1. CoAg$_3$C$_6$P$_6$ (space group P$\bar{3}$1m): PET-OMat-S (machine-learned potential) (remark: doubtful: it relaxed to a cell whose proportions differ from the given one's by over 8%) minimum optical phonon frequency ω$_{min}$ at the Γ point (imaginary modes negative) -59.75 cm-1
2. LiYTe$_2$ (space group I4$_1$/amd): HSEsol+SOC computed bandgap 1.10 eV
3. Ti$_5$WIn$_2$ (space group I4/mmm): PET-OMat-S (machine-learned potential) K$_0$ 110 GPa
4. Ti$_2$Ni$_3$ (space group C2/m): LDA electronic density of states near the Fermi level (within about 0.2 eV) 0.955 states/eV per atom